We ran LAK on r2SCAN geometries on an O atom (bonded to 2 In and 1 Ga; 3.27 Å from the defect) (the lower in coupling of 2 such) at an O vacancy holding one H (charge -1; as H on metal; the missing O was bonded to 1 In and 2 Ga; nearest metals In at 1.7 Å, Ga at 1.9 Å, Ga at 2.4 Å, In at 3.2 Å and Ga at 3.4 Å) in amorphous In-Ga-O with In:Ga = 2:1 (remark: such values missed their lab check; a learned potential made the glass; it may ionize in a larger cell; metals trap two of the electrons, and in HSE06 such forms are almost never as stable as charge +1) and found that its ¹⁷O quadrupole coupling C_Q (eQV_zz/h) is 4.32 MHz.